## single cobalt adatom at the B-type step edge, with its triangular microfacet, on zirconium (0001)
PBEsol results
remark: functionals disagree on its spin
nearest-neighbor Zr distance at the step foot: 2.32 angstrom
absolute value of the Hirshfeld magnetic moment at the step's foot: 0.00 μ_B